Simulation summary

## Au2InScSe3S (space group P1)
HSE12s results
calculated band gap: 1.74 eV

## GaBP$_{2}$ (space group R3m, No. 160), uniaxial strain ε = +3% along [1-100]
DFT-LDA results
remark: doubtful: the gap is so narrow that the bands may be crossed or inverted
calculated band gap: 0.13 eV